Computed values

Within B2GP-PLYP-D3(BJ)//ωB97X-D3(BJ), the gas-phase dissociative ionization e⁻ + Sb(OH)(OiPr)2 → Sb(OH)(OiPr)⁺ + OiPr + 2 e⁻ (remark: not checked against measurements) is found to have a thermochemical threshold E_th(0 K) of 10.34 eV.
The reaction Hf-O + CH3OH → Hf-OCH3 + H-O of one molecule with one Hf-O bond in amorphous HfSiO₄ network (single typical site: bond length 2.02 Å, Hf under attack with 6 O neighbors, departing O with 3 Hf neighbors and angles to the bond of 113° and 147°) was studied in r2SCAN+rVV10 (remark: this method missed its lab check on reaction energies; a learned potential made the glass; other bonds change too; the search is unsure in glasses with a metal; the attacked bond doesn't fully break), where its ΔE_rxn (vs. free molecule + empty glass, negative = favourable) equals 0.42 eV.